DFT results

Q: What does GGA-PBE give for NaBaIn3P4 (space group P-43m)?
A: The E_f is -0.2 eV/atom.

Q: What does LDA give for a 2D sheet of GaAlO3 (space group R3m) (1 layer) (remark: doubtful: it includes the strain energy of another functional's geometry)?
A: The E_f is -2.5 eV/atom.

Q: What does MACE-MPA-0 (machine-learned potential) give for Nb3WS3Se4Te (space group Cm) (remark: doubtful: it includes the strain energy of another functional's geometry)?
A: The E_f is -0.8 eV/atom.

Q: What does LDA give for BiSbSeSTe (space group P2/m)?
A: The E_f is -0.2 eV/atom.

Experimentally, TiN (Fm-3m) has a formation enthalpy of -1.751 eV/atom (fcc metal lattice, 298 K).
Task: estimate the GGA-PBEsol result for rock-salt TiN (space group Fm-3m) (remark: doubtful: it includes the strain energy of another functional's geometry).
Answer: E_f -2.0 eV/atom

As measured, SrTiO3 (Pm-3m) has a formation enthalpy of -1680.7 kJ/mol, or -3.4839 eV/atom (298 K).
Q: What does SevenNet-0 (machine-learned potential) give for tetragonal SrTiO3 (space group I4/mcm)?
A: The E_f is -3.2 eV/atom.

Q: What does rSCAN give for WMoSi4 (space group P21/m) (remark: doubtful: it includes the strain energy of another functional's geometry)?
A: The E_f is -0.4 eV/atom.

Q: What does PET-MAD-S 1.6 (machine-learned potential) give for a sheet of InGaS2 (space group R3m) (1 layer) (remark: doubtful: it includes the strain energy of another functional's geometry)?
A: The E_f is -0.7 eV/atom.

Task: estimate the rev-vdW-DF2 result for W3PdGe2Si3 (space group Fmm2) (remark: doubtful: it includes the strain energy of another functional's geometry).
Answer: E_f 0.0 eV/atom

Measurements on TiS2 (hexagonal, P-3m1) find a formation enthalpy of -407.1 kJ/mol, or -1.406 eV/atom (298 K).
Q: What does r²SCAN give for TiS2 (space group I-42d) (remark: doubtful: it includes the strain energy of another functional's geometry)?
A: The E_f is -1.2 eV/atom.

Task: estimate the MACE-MPA-0 (machine-learned potential) result for Cd6TeSSe4 (space group Cm).
Answer: E_f -0.6 eV/atom

Q: What does MS2 give for In8P6AsSb (space group Cm) (remark: doubtful: it includes the strain energy of another functional's geometry)?
A: The E_f is -0.2 eV/atom.